{"compound": "TaW5Mo4", "space_group": "P4/mmm", "system": "(110) surface, 4.5 Å film", "method": "hybrid DFT (HSE06)", "remark": "doubtful: it includes the strain energy of another functional's geometry", "γ_surf [J/m2]": 3.4}
{"compound": "(11-20) InAl3N4 surface", "space_group": "R3m", "system": "6.4 Å thick film", "method": "HSEsol+SOC", "remark": "doubtful: it includes the strain energy of another functional's geometry", "γ_surf [J/m2]": 2.0}